According to r2SCAN meta-GGA, the orthorhombic Gd2NF3(121) surface [Ibam, #72] has an E_surf of 0.69 J/m^2.

At the r2SCAN meta-GGA level, the (102) surface of Sm2MoMn3Si4 [P-4m2] shows an E_surf of 1.70 J/m^2.

At the r2SCAN+rVV10 level, the tetragonal CdCu3As4(301) surface [I-42m, #121] (remark: perhaps lowered by a distortion) shows an E_surf of 0.24 J/m^2.

At the r2SCAN meta-GGA level, the (102) surface of Ti2MoCo4Al [P4/mmm] shows an E_surf of 2.77 J/m^2.

At the r2SCAN+rVV10 level, the (001) facet of monoclinic FeTe2 (iron ditelluride) [C2/m, #12] shows an E_surf of 0.46 J/m^2.

According to r2SCAN meta-GGA, the rhombohedral SrMgC2O6(10-17) surface [R-3, #148] has an E_surf of 0.64 J/m^2.

According to r2SCAN meta-GGA, the (101) surface of Mn5Fe3C4 [Amm2] has an E_surf of 2.37 J/m^2.

According to r2SCAN meta-GGA, the tetragonal Sn5Mn8Ti7(001) surface [I-4m2, #119] has an E_surf of 1.61 J/m^2.

According to r2SCAN+rVV10, the orthorhombic Mn3Te2Cl4(011) surface [Pnnm, #58] has an E_surf of 0.32 J/m^2.

According to r2SCAN meta-GGA, the tetragonal Ga2Mn2Pa(103) surface [I4/mmm, #139] has an E_surf of 1.59 J/m^2.

According to r2SCAN meta-GGA, the hexagonal Mn2B5(10-10) surface [P63/mmc, #194] (spin-paired calculation) has an E_surf of 3.10 J/m^2.

According to r2SCAN meta-GGA, the (10-18) surface of V5Os3B12 [P-6m2] has an E_surf of 3.03 J/m^2.

At the r2SCAN meta-GGA level, the hexagonal Fe3VScLu(10-12) surface [P63mc, #186] shows an E_surf of 1.98 J/m^2.

At the r2SCAN meta-GGA level, the (02-21) surface of TiMnH [R3] shows an E_surf of 1.60 J/m^2.

At the r2SCAN meta-GGA level, the monoclinic ReTiCa2O6(001) surface [P21/c, #14] (remark: may be polar) shows an E_surf of 1.45 J/m^2.

According to r2SCAN meta-GGA, the (0001) facet of hexagonal LiBC (lithium borocarbide) [P-6m2, #187] has an E_surf of 1.18 J/m^2.